Simulation summary

We ran PBEsol (partly with r2SCAN force constants) + T-matrix and Boltzmann transport on vanadium replacing aluminum in wurtzite AlN (charge q = 0, 2S = 2, n_def = 1×10²⁰ cm⁻³, direction-averaged) (remark: the same calculation in r2SCAN missed its lab check; leaves out scattering by the defect's spin or reorientation) and found that its lattice thermal conductivity κ_L at 200 K is 259 W/(m·K), its lattice thermal conductivity κ_L at 400 K is 128 W/(m·K) and its lattice thermal conductivity κ_L at 600 K is 86.9 W/(m·K).
We ran HSE06 (partly with r2SCAN force constants) + T-matrix and Boltzmann transport on a substitutional niobium impurity (Nb_C) in cubic diamond (C) (charge state +1, off-center Nb, free-carrier scattering neglected, defect concentration 1×10²⁰ cm⁻³) (remark: the same calculation in r2SCAN missed its lab check on dopants that give free carriers; from a small supercell, whose images affect the defect strongly) and found that its lattice thermal conductivity κ_L at 200 K is 774 W/(m·K), its lattice thermal conductivity κ_L at 400 K is 415 W/(m·K) and its lattice thermal conductivity κ_L at 600 K is 372 W/(m·K).
When arsenic replacing tin (As_Sn) in rutile O₂Sn (q = +1, defect density 1×10²⁰ cm⁻³, without phonon-carrier scattering, orientational average) is calculated with PBEsol (partly with r2SCAN force constants) + T-matrix and Boltzmann transport (remark: the same calculation in r2SCAN missed its lab check on dopants that give free carriers; the defect's scattering is probably a little low), the lattice thermal conductivity κ_L at 200 K is 51.3 W/(m·K), the lattice thermal conductivity κ_L at 400 K is 24.2 W/(m·K) and the lattice thermal conductivity κ_L at 600 K is 15.7 W/(m·K).
We ran HSE06 (partly with r2SCAN force constants) + T-matrix and Boltzmann transport on lanthanum replacing carbon (La_C) in 3C-CSi (charge state +3, off-center La, free-carrier scattering neglected, defect concentration 1×10²⁰ cm⁻³) (remark: the same calculation in r2SCAN missed its lab check on dopants that give free carriers; the defect's scattering is probably a little low; may not be converged in the phonon mesh; from a small supercell, whose images affect the defect strongly) and found that its lattice thermal conductivity κ_L at 200 K is 159 W/(m·K), its lattice thermal conductivity κ_L at 400 K is 113 W/(m·K) and its lattice thermal conductivity κ_L at 600 K is 89.9 W/(m·K).
When tungsten replacing aluminum (W_Al) in cubic AlAs (defect conc. 1E20/cm3, q = +1, 2 unpaired e⁻, excl. free-carrier scattering) is calculated with r2SCAN + T-matrix and Boltzmann transport (remark: this method missed its lab check on dopants that give free carriers; the defect's scattering is probably a little low; leaves out scattering by the defect's spin or reorientation), the lattice thermal conductivity κ_L at 200 K is 40.0 W/(m·K), the lattice thermal conductivity κ_L at 400 K is 25.0 W/(m·K) and the lattice thermal conductivity κ_L at 600 K is 18.5 W/(m·K).
When carbon replacing phosphorus (C_P) in cubic InP (F4̄3m) (-1 charge state, 1 × 10²⁰ defects per cm³, excluding phonon scattering by free carriers) is calculated with PBEsol (partly with r2SCAN force constants) + T-matrix and Boltzmann transport (remark: the same calculation in r2SCAN missed its lab check on dopants that give free carriers; the defect's scattering is probably a little low), the lattice thermal conductivity κ_L at 200 K is 50.5 W/(m·K), the lattice thermal conductivity κ_L at 400 K is 24.5 W/(m·K) and the lattice thermal conductivity κ_L at 600 K is 15.1 W/(m·K).
When copper replacing germanium (Cu_Ge) in zinc-blende Ge₀.₅Si₀.₅ (ordered cell, defect charge -1, defect density 1e20 cm⁻³, scattering by free carriers not included) is calculated with r2SCAN + T-matrix and Boltzmann transport (remark: this method missed its lab check on dopants that give free carriers; rough, as its electronic state depends on the k-points; the real, disordered material conducts heat much less well; sensitive to a small gap between the defect's levels), the lattice thermal conductivity κ_L at 200 K is 37.7 W/(m·K), the lattice thermal conductivity κ_L at 400 K is 25.2 W/(m·K) and the lattice thermal conductivity κ_L at 600 K is 20.0 W/(m·K).
We ran r2SCAN + T-matrix and Boltzmann transport on arsenic replacing gallium (As_Ga) in beta-Ga₂O₃ (C2/m) (octahedral Ga site, neutral charge state, defect concentration 1 × 10²⁰ cm⁻³, directionally averaged) (remark: this method missed its lab check) and found that its lattice thermal conductivity κ_L at 200 K is 26.3 W/(m·K), its lattice thermal conductivity κ_L at 400 K is 12.3 W/(m·K) and its lattice thermal conductivity κ_L at 600 K is 8.12 W/(m·K).
We ran HSE06 (partly with r2SCAN force constants) + T-matrix and Boltzmann transport on calcium replacing hafnium (Ca_Hf) in monoclinic HfO₂ (q = -2, defect density 1×10²⁰ cm⁻³, without phonon-carrier scattering, orientational average) (remark: the same calculation in r2SCAN missed its lab check on dopants that give free carriers; the defect's scattering is probably a little low; the host's anharmonic force constants fit less well than usual) and found that its lattice thermal conductivity κ_L at 200 K is 17.7 W/(m·K), its lattice thermal conductivity κ_L at 400 K is 8.72 W/(m·K) and its lattice thermal conductivity κ_L at 600 K is 6.00 W/(m·K).
We ran HSE06 (partly with r2SCAN force constants) + T-matrix and Boltzmann transport on Br on Ge's site in diamond-cubic Ge (Fd-3m) (charge +1, no free-carrier scattering, 1e20 defects/cm³) (remark: the same calculation in r2SCAN missed its lab check on dopants that give free carriers; rough, as its electronic state depends on the k-points; rough, as an atom is too loosely held to be harmonic) and found that its lattice thermal conductivity κ_L at 200 K is 40.9 W/(m·K), its lattice thermal conductivity κ_L at 400 K is 25.0 W/(m·K) and its lattice thermal conductivity κ_L at 600 K is 18.3 W/(m·K).
When zirconium replacing magnesium (Zr_Mg) in MgO (Fm3̄m) (+2 charge state, 1 × 10²⁰ defects per cm³, excluding phonon scattering by free carriers) is calculated with HSE06 (partly with r2SCAN force constants) + T-matrix and Boltzmann transport (remark: the same calculation in r2SCAN missed its lab check on dopants that give free carriers; the defect's scattering is probably a little low), the lattice thermal conductivity κ_L at 200 K is 58.5 W/(m·K), the lattice thermal conductivity κ_L at 400 K is 30.8 W/(m·K) and the lattice thermal conductivity κ_L at 600 K is 20.6 W/(m·K).
When carbon replacing phosphorus (C_P) in cubic AlP (-1 charge state, 1 × 10²⁰ defects per cm³, excluding phonon scattering by free carriers) is calculated with PBEsol (partly with r2SCAN force constants) + T-matrix and Boltzmann transport (remark: the same calculation in r2SCAN missed its lab check on dopants that give free carriers; the defect's scattering is probably a little low), the lattice thermal conductivity κ_L at 200 K is 95.6 W/(m·K), the lattice thermal conductivity κ_L at 400 K is 44.3 W/(m·K) and the lattice thermal conductivity κ_L at 600 K is 28.9 W/(m·K).
We ran PBEsol (partly with r2SCAN force constants) + T-matrix and Boltzmann transport on chromium replacing boron (Cr_B) in cubic AsB (F4̄3m) (defect conc. 1E20/cm³, zero charge, 3 unpaired e⁻) (remark: the same calculation in r2SCAN missed its lab check; leaves out scattering by the defect's spin or reorientation; from a small supercell, whose images affect the defect strongly; rough, as an atom is too loosely held to be harmonic) and found that its lattice thermal conductivity κ_L at 200 K is 61.1 W/(m·K), its lattice thermal conductivity κ_L at 400 K is 59.6 W/(m·K) and its lattice thermal conductivity κ_L at 600 K is 54.2 W/(m·K).
When cadmium replacing gallium (Cd_Ga) in zinc-blende AsGa (-1 charge state, 1 × 10²⁰ defects per cm³, excluding phonon scattering by free carriers) is calculated with PBEsol (partly with r2SCAN force constants) + T-matrix and Boltzmann transport (remark: the same calculation in r2SCAN missed its lab check on dopants that give free carriers; the defect's scattering is probably a little low), the lattice thermal conductivity κ_L at 200 K is 34.4 W/(m·K), the lattice thermal conductivity κ_L at 400 K is 18.0 W/(m·K) and the lattice thermal conductivity κ_L at 600 K is 12.2 W/(m·K).
When fluorine replacing oxygen (F_O) in argutite (GeO₂) (q = +1, defect density 1×10²⁰ cm⁻³, without phonon-carrier scattering, orientational average) is calculated with r2SCAN + T-matrix and Boltzmann transport (remark: this method missed its lab check on dopants that give free carriers; the defect's scattering is probably a little low), the lattice thermal conductivity κ_L at 200 K is 82.0 W/(m·K), the lattice thermal conductivity κ_L at 400 K is 34.6 W/(m·K) and the lattice thermal conductivity κ_L at 600 K is 22.0 W/(m·K).
When hydrogen in an interstitial position (Hᵢ) in wurtzite GaN (P6₃mc) (q = +1, defect density 1×10²⁰ cm⁻³, without phonon-carrier scattering, orientational average) is calculated with PBEsol (partly with r2SCAN force constants) + T-matrix and Boltzmann transport (remark: the same calculation in r2SCAN missed its lab check on dopants that give free carriers; the defect's scattering is probably a little low; rough, as an atom is too loosely held to be harmonic), the lattice thermal conductivity κ_L at 200 K is 127 W/(m·K), the lattice thermal conductivity κ_L at 400 K is 72.7 W/(m·K) and the lattice thermal conductivity κ_L at 600 K is 53.2 W/(m·K).
When calcium replacing aluminum (Ca_Al) in α-Al₂O₃ (q = -1, defect density 1×10²⁰ cm⁻³, without phonon-carrier scattering, orientational average) is calculated with PBEsol (partly with r2SCAN force constants) + T-matrix and Boltzmann transport (remark: the same calculation in r2SCAN missed its lab check on dopants that give free carriers; the defect's scattering is probably a little low), the lattice thermal conductivity κ_L at 200 K is 50.5 W/(m·K), the lattice thermal conductivity κ_L at 400 K is 21.5 W/(m·K) and the lattice thermal conductivity κ_L at 600 K is 14.4 W/(m·K).
When chlorine replacing phosphorus (Cl_P) in zinc-blende GaP (+2 charge state, 1 × 10²⁰ defects per cm³, excluding phonon scattering by free carriers) is calculated with PBEsol (partly with r2SCAN force constants) + T-matrix and Boltzmann transport (remark: the same calculation in r2SCAN missed its lab check on dopants that give free carriers; the defect's scattering is probably a little low), the lattice thermal conductivity κ_L at 200 K is 50.1 W/(m·K), the lattice thermal conductivity κ_L at 400 K is 27.9 W/(m·K) and the lattice thermal conductivity κ_L at 600 K is 19.9 W/(m·K).
We ran r2SCAN + T-matrix and Boltzmann transport on nitrogen in an interstitial position (Nᵢ) in c-Si (+1 charge state, 1 × 10²⁰ defects per cm³, excluding phonon scattering by free carriers) (remark: this method missed its lab check on dopants that give free carriers; rough, as an atom is too loosely held to be harmonic) and found that its lattice thermal conductivity κ_L at 200 K is 99.9 W/(m·K), its lattice thermal conductivity κ_L at 400 K is 57.0 W/(m·K) and its lattice thermal conductivity κ_L at 600 K is 41.1 W/(m·K).
When fluorine in an interstitial position (Fᵢ) in bromellite (BeO) (q = -1, defect density 1×10²⁰ cm⁻³, without phonon-carrier scattering, orientational average) is calculated with PBEsol (partly with r2SCAN force constants) + T-matrix and Boltzmann transport (remark: the same calculation in r2SCAN missed its lab check on dopants that give free carriers; the defect's scattering is probably a little low), the lattice thermal conductivity κ_L at 200 K is 224 W/(m·K), the lattice thermal conductivity κ_L at 400 K is 121 W/(m·K) and the lattice thermal conductivity κ_L at 600 K is 88.3 W/(m·K).
We ran r2SCAN + T-matrix and Boltzmann transport on nitrogen replacing oxygen (N_O) in c-In₂O₃ (charge state q = 0, spin S = 1/2, defect density 1×10²⁰ cm⁻³) (remark: this method missed its lab check; leaves out scattering by the defect's spin or reorientation) and found that its lattice thermal conductivity κ_L at 200 K is 21.1 W/(m·K), its lattice thermal conductivity κ_L at 400 K is 9.26 W/(m·K) and its lattice thermal conductivity κ_L at 600 K is 6.18 W/(m·K).
When β-N₄Si₃ (isotropic average) is calculated with PBEsol (partly with r2SCAN force constants) + Boltzmann transport (3- and 4-phonon and isotope scattering) (remark: the same calculation in r2SCAN missed its lab check; this method makes the pure crystal's conductivity far too high), the lattice thermal conductivity κ_L at 200 K is 302 W/(m·K), the lattice thermal conductivity κ_L at 300 K is 163 W/(m·K), the lattice thermal conductivity κ_L at 400 K is 109 W/(m·K) and the lattice thermal conductivity κ_L at 600 K is 64.9 W/(m·K). In the lab, N4Si3 (P63/m) shows a thermal conductivity of 20 W/(m K) (ceramic, 300 to 1260 K, hot-pressed, mean over range).
We ran PBEsol (partly with r2SCAN force constants) + T-matrix and Boltzmann transport on iron replacing indium (Fe_In) in GaInO₄Zn (R3m) (ordered structure, neutral defect, 5 unpaired electrons, defect concentration 1 × 10²⁰ cm⁻³, directionally averaged) (remark: the same calculation in r2SCAN missed its lab check; leaves out scattering by the defect's spin or reorientation; the real, disordered material conducts heat much less well) and found that its lattice thermal conductivity κ_L at 200 K is 37.5 W/(m·K), its lattice thermal conductivity κ_L at 400 K is 15.6 W/(m·K) and its lattice thermal conductivity κ_L at 600 K is 9.75 W/(m·K).
When tin replacing boron (Sn_B) in zinc-blende BP (F4̄3m) (+1 charge state, 1 × 10²⁰ defects per cm³, excluding phonon scattering by free carriers) is calculated with HSE06 (partly with r2SCAN force constants) + T-matrix and Boltzmann transport (remark: the same calculation in r2SCAN missed its lab check on dopants that give free carriers; from a small supercell, whose images affect the defect strongly), the lattice thermal conductivity κ_L at 200 K is 214 W/(m·K), the lattice thermal conductivity κ_L at 400 K is 121 W/(m·K) and the lattice thermal conductivity κ_L at 600 K is 90.6 W/(m·K).